DFT results

| compound | space group | system | theory | remark | quadrupole coupling eQVzz/h of ⁶⁹Ga [MHz] | net spin on the atom (in its Voronoi cell) [electrons] |
|---|---|---|---|---|---|---|
| beta-Ga2O3 | C2/m | Mg on Ga's site next to Zn on Ga's site, charge 0, spin 1, on the Ga site with 4 O at a mean 1.84 Å and the Ga site with 6 O at a mean 2.00 Å, about C1 symmetry, nucleus: Ga with 4 O at 1.81 to 1.89 Å, 1.89 Å from the atom with the most spin | r2SCAN on HSE06 geometries | the ground state is unsure | 24.2 | -0.007 |
| gallium nitride (GaN) | - | fluorine interstitial paired with substitutional boron on the gallium site, charge 0, spin 1/2, about Cs symmetry, nucleus: Ga with 4 N at 1.92 to 1.95 Å, 1.92 Å from the atom with the most spin | r2SCAN on HSE06 geometries | - | 25.7 | 0.004 |